Calculated properties

Task: estimate the PET-OMat-S (machine-learned potential) result for tetragonal NbNiSi₂ (I4̄m2) (remark: without LO-TO splitting).
Answer: ω_max(Γ) 410 cm⁻¹